First-principles data

According to r2SCAN + spin-orbit coupling, free holes in monoclinic Cu₂In₂TeS₃ (C2, no. 5) (remark: The undoped crystal's own electrons and holes change the coefficient by 10 μV/K or more up to 10¹⁹ per cm³ at 600 K and up to 10²⁰ at 900 K, and the second set's often at heavier doping and lower temperature too. Those values, of which some even have their sign reversed, hang on the gap, and on giving electrons and holes the same relaxation time. r2SCAN usually makes a gap too narrow. HSE06 gives these bands a gap of 1.01 eV) has a Seebeck coefficient α for a doping density of 1e+18/cm³ at 300 K of 565 μV/K, a Seebeck coefficient α for a doping density of 1e+19/cm³ at 300 K of 372 μV/K, a Seebeck coefficient α for a doping density of 1e+20/cm³ at 300 K of 200 μV/K and a Seebeck coefficient α for a doping density of 1e+21/cm³ at 300 K of 79 μV/K.
At the r2SCAN + spin-orbit coupling level, free holes in tetragonal CuGaSnSe₄ (I-4, no. 82) (remark: The undoped crystal's own electrons and holes change the coefficient by 10 μV/K or more up to 10¹⁹ per cm³ at 900 K, and the second set's often at heavier doping and lower temperature too. Those values hang on the gap, and on giving electrons and holes the same relaxation time. r2SCAN usually makes a gap too narrow. HSE06 gives these bands a gap of 1.31 eV) shows a Seebeck coefficient α for a doping density of 1e+18/cm³ at 300 K of 560 μV/K, a Seebeck coefficient α for a doping density of 1e+19/cm³ at 300 K of 364 μV/K, a Seebeck coefficient α for a doping density of 1e+20/cm³ at 300 K of 188 μV/K and a Seebeck coefficient α for a doping density of 1e+21/cm³ at 300 K of 78 μV/K.